First-principles data

Within r²SCAN on r²SCAN+rVV10 geometries, intact adsorbed NH3 on clean amorphous Al2O3 surface (adsorbate coverage of 0.90 per nm²) (remark: one small patch, and a learned potential made the glass) is found to have a ΔE_vac (adsorbate-covered minus adsorbate-free surface) of -1.31 eV.
Reacted GaMe3 (split into C2H6Ga (on O) and CH3 (on Ga)) on bare (010)-oriented β-Ga2O3 surface (adsorbate coverage of 0.73 per nm²) was studied in r²SCAN on r²SCAN+rVV10 geometries (remark: the surface is metastable, as it has a lower form; other products may be lower), where its ΔE_vac (adsorbate-covered minus adsorbate-free surface) equals -0.40 eV.